Simulation summary

| crystal | space group | method | net spin moment [μ_B/atom] |
|---|---|---|---|
| Sr3Cu2O4I2 | I4/mmm, no. 139 | r2SCAN+rVV10 | 0.00 |
| Bi3RuO7 | C2221, no. 20 | DFT-r2SCAN | 0.00 |
| CrPSe3 | P21/m, no. 11 | r2SCAN+rVV10 | 0.60 |
| Mn2TiV3(PO4)6 | P1, no. 1 | r2SCAN+U | 0.00 |
| Ag2NpI6 | R3, no. 146 | r2SCAN+rVV10 | 0.00 |
| Nb4VS8 | P63/mmc | DFT-r2SCAN | 0.14 |
| YbMn2Si2 | I4/mmm, no. 139 | DFT-r2SCAN | 0.00 |
| PuSnBr6 | C2/m, no. 12 | r2SCAN+rVV10 | 0.00 |
| CdNpO2(TeO3)2 | C2/m, no. 12 | r2SCAN+rVV10 | 0.00 |
| LTO lanthanum cuprate | - | DFT-r2SCAN | 0.00 |
| monoclinic molybdenum dioxide | P21/c, no. 14 | DFT-r2SCAN | 0.00 |
| LaCoGe2 | Cmcm, no. 63 | DFT-r2SCAN | 0.00 |